The band of the Hf-O stretch of O bonded to Hf and Ti (mixed with the Hf-O stretch of OH bonded to Hf; one mode per cell) at the reacting site after the step Hf-O-H* + Ti(OMe)4 → Hf-O-Ti(OMe)3* + MeOH (earlier: HfCl4 binds at O-H and loses Cl as HCl, then H2O replaces the grafted group's Cl with OH, releasing HCl (three times)) on α-cristobalite SiO2(101) slab bearing 4.9 single silanols (≡Si-OH) per square nanometer of surface (cell area 1.6 nm²) was studied in rev-vdW-DF2 (remark: such values missed their lab check in r2SCAN+rVV10; the product may have lower forms; less sure, as it couples to atoms that were held), where its harmonic wavenumber equals 470 cm-1.
Within PBEsol, the band of the antisymmetric Si-N stretch of N bonded to three Si (mixed with the skeletal bend at Si bonded to three C and N; the higher in wavenumber of 2 such; one mode per cell) at the reacting site after the step SiMe3(NMe2) → SiMe3* + NMe2* on β-Si3N4(0001) with no adsorbed species (cell area 1.5 nm²) (remark: such values missed their lab check in r2SCAN+rVV10; the product may have lower forms) is found to have a harmonic wavenumber of 902 cm-1.
The band of the symmetric Si-C stretch of CH3 bonded to Si (one mode per cell) at the reacting site after the step N-H* + SiMe3(NMe2) → N-SiMe3* + HNMe2 on GaN(10-10) slab with a single H adsorbed on every top-layer N and a single NH2 on every top-layer Ga (cell area 1.0 nm²) was studied in rev-vdW-DF2 (remark: the product may have lower forms), where its harmonic wavenumber equals 608 cm-1.